Computed values

Formula & Symmetry & System & Theory & Remark & Result \\
\hline
the gas-phase reaction Si(CH3)3(OCH3) + Si(OH)(NH2)3 → Si(CH3)3(OSi(NH2)3) + CH3OH & - & second reactant: a molecular model of a silanol on nitride; surface modeled: silicon nitride & ωB97M-V//ωB97X-D3(BJ) & not checked against measurements & ΔH$_{rxn}$ at 298 K -19.2 kJ/mol; reaction Gibbs free energy (T = 100 °C, p = 1 bar) -11.7 kJ/mol; reaction Gibbs free energy (T = 200 °C, p = 1 bar) -9.2 kJ/mol; reaction Gibbs free energy (T = 300 °C, p = 1 bar) -6.5 kJ/mol; reaction Gibbs free energy (T = 400 °C, p = 1 bar) -3.8 kJ/mol \\
electron-attachment-induced fragmentation of vapor-phase CH$_3$CF$_3$ into CH$_3$CF$_2$⁻ and neutral F & - & parent molecule: 1,1,1-trifluoroethane & r²SCAN-D4//ωB97X-D3(BJ) & not checked against measurements & thermochemical threshold at 0 K 4.79 eV \\
methylated amorphous SiO$_2$ with 2.8 Si-CH$_3$/nm² and 1.4 OH/nm² (model of SiOCH) & - & reaction [C6H14Si]H* + RuO4 → [C6H14Si]ORuO2(OH)* at a full inhibitor layer of butyl(dimethylamino)dimethylsilane (bound by SiMe2(nBu)(NMe2) + H* → SiC6H15* + C2H7N; 0.7 per nm²), 1.45 nm² surface unit cell, gas-phase pressure of 10 Pa & transition-state theory on rev-vdW-DF2//r²SCAN+rVV10 & not checked against measurements; one patch of a glass that a learned potential made; the slab may have a lower form; with estimated vibrations & Arrhenius activation energy for reaction from the adsorbed state (250 °C) 0.83 eV; common logarithm of the forward reaction rate coefficient (per second, from the adsorbed state) at 250 °C 4.6; log k$_b$ (base 10, backward reaction, s⁻¹) at 250 °C 0.1; decadic logarithm of the reaction probability per incident molecule at 250 °C -8.9 \\
Co/Si-terminated CoSi$_2$(110) with adsorbed O$_2$ & - & - & rev-vdW-DF2 & - & shortest interfacial O–Si bond, adsorbate O to surface Si 1.71 angstrom; length of the O–O bond in the adsorbed state 1.50 angstrom \\
In–N bond oxidation in In(OH)$_2$(H$_2$O)-NH$_2$ (InN cluster model) by aqueous H$_2$O$_2$ & - & 3 additional explicit water molecules, 1 M etchant, stepwise oxidation & PBE0-D3(BJ)/SMD//B3LYP-D4 & this method missed its lab check; the metal has fewer neighbors than in many solids, so may react far more easily than its film; the metal may hold too few waters; ωB97M-V's barriers on metals are below measured ones & overall free-energy barrier ΔG‡ (25 °C, largest climb from the reactants or any earlier minimum) 141.2 kJ/mol; lg(k/s⁻¹) per bond from Eyring theory at 25 °C and c(etchant) = 1 mol/L -11.9 \\
amorphous phase of In-Ga-Zn-O with 2:3:1 cation stoichiometry & - & O atom (bonded to 3 In; 3.38 Å from the defect) at an O vacancy (charge 0; the missing O was bonded to 2 In and 1 Ga; nearest metals In at 2.2 Å, In at 2.3 Å, Ga at 2.9 Å, In at 3.0 Å and Zn at 3.4 Å) & DFT-r2SCAN & such values missed their lab check; a learned potential made the glass; it may ionize in a larger cell; the sign means little, as η is near 1 & C_Q(¹⁷O) -4.22 MHz; asymmetry parameter η of the electric field gradient tensor 0.95 \\
Ir(111) with adsorbed SiF$_3$CH$_3$ & - & - & r²SCAN+rVV10//rev-vdW-DF2 & the same calculation in rev-vdW-DF2 missed its lab check on binding energies & harmonic Gibbs free energy of adsorption at 10 Pa and 200 °C 0.70 eV; harmonic Gibbs free energy of adsorption at 10 Pa and 300 °C 0.92 eV; harmonic Gibbs free energy of adsorption at 10 Pa and 400 °C 1.13 eV \\
platinum dialuminide & #225 & O at an interstitial site & r²SCAN + defect scattering theory & not checked against measurements & dρ_0/dc (c → 0) 9.54 μΩ cm per at.% \\
gas-phase reaction Mo(CO)5(OH2) → Mo(CO)5 + H2O & - & - & a collision-limit estimate on ωB97M-V//PBE0-D3(BJ) & not checked against measurements & log10 k$_∞$ (s⁻¹), upper bound, 200 °C 8.1; log10 k$_∞$ (s⁻¹), upper bound, 300 °C 9.5; log10 k$_∞$ (s⁻¹), upper bound, 400 °C 10.5 \\
gas-phase ion-pair formation e⁻ + GaMe(nBu) → GaMe⁺ + nBu⁻ + e⁻ & - & - & ωB97M-V//ωB97X-D3(BJ) & not checked against measurements & thermochemical threshold at 0 K 9.04 eV \\
HN(CH$_3$)$_2$(ads) → N(CH$_3$)$_2$(ads) + H(ads) on tetragonal MoSi$_2$(112) (Si termination, Si precoverage 14.5 nm⁻²) & - & A = 1.24 nm² & optB88-vdW//rev-vdW-DF2 & the same calculation in rev-vdW-DF2 missed its lab check on clean surfaces' barriers; the layer is metastable & reverse E$_a$ relative to isolated adsorbed products 1.47 eV; apparent activation energy relative to the gas-phase reactant -0.69 eV; TS energy shift, covered minus clean surface, gas-referenced -0.26 eV \\
gallium zinc oxide (amorphous, 1 Ga per 2 Zn) & - & O atom (bonded to 1 Ga and 3 Zn; 2.40 Å from the defect) at an O vacancy (charge +2; the missing O was bonded to 2 Ga and 2 Zn; nearest metals Zn at 1.6 Å, Zn at 2.1 Å, Ga at 2.4 Å, Ga at 2.9 Å and Zn at 3.1 Å) & HSE06 on r²SCAN geometries & such values missed their lab check; a learned potential made the glass; includes a lasting rearrangement of the glass & C_Q(¹⁷O) -1.58 MHz \\
rupture of the Si–O linkage of SiF$_3$-OSi(OH)$_3$ (a molecular model of SiO$_2$) in water on attack by HO$_2$⁻ (whose O–O linkage stays intact) & - & with 3 extra explicit water molecules and 1 M etchant, via an associative route & ωB97M-V/C-PCM//B3LYP-D4 & this method missed its lab check & G(reactant complex) − G(separated reactants) at 25 °C -23.0 kJ/mol; activation free energy from the separated reactants to the first transition state (Si–O bond formation) at 25 °C -20.3 kJ/mol; Gibbs free energy of the first intermediate (adduct) relative to the separated reactants at 25 °C -18.4 kJ/mol; Gibbs free energy change from the separated reactants to the second intermediate, an adduct, at 25 °C -74.1 kJ/mol; free energy of the Si–O bond-forming transition state TS3 relative to the isolated reactants at 25 °C -51.5 kJ/mol; relative Gibbs energy of intermediate 3 (adduct, 25 °C, separated reactants = 0) -58.2 kJ/mol \\
H at an interstitial site near the interface between (1$\bar{1}$00)-oriented 4H-SiC and its SiO$_2$ overlayer & - & distance to interface 1 = 0.9 Å, in a-SiO$_2$, CN(O) = 1 at q = +1, CN(O) = 1 at q = -1 & TASK & one site in one model; the H stays a proton, with its electrons on the stack's own atoms; the same calculation in HSE06 missed its lab check & spacing of the (q/q−1) and (q+1/q) charge transition levels, U_eff = ε(q/q−1) − ε(q+1/q), at q = 0 0.31 eV \\
hydroxylated ($\bar{1}$11)-oriented monoclinic ZrO$_2$ surface with 4.5 × 10¹⁴ bridging OH/cm² & - & band of the rock of CH3 bonded to Si (mixed with the antisymmetric Si-C stretch of CH3 bonded to Si; the 2nd highest in wavenumber of 3 such; 2 modes per cell) at the reacting site after the step O-H* + SiMe3(NMe2) → O-SiMe3* + HNMe2, simulation cell of 1.3 nm² & DFT-PBEsol & not checked against measurements; the product may have lower forms; rough, from few k-points & IR intensity per cell summed over both in-plane directions 120 km/mol \\
reaction FeCl$_2$(CO)⁺(g) → FeCl$_2$(g) + CO⁺(g) & - & - & ωB97M-V//ωB97X-D3(BJ) & not checked against measurements & 0 K dissociation energy 5.03 eV \\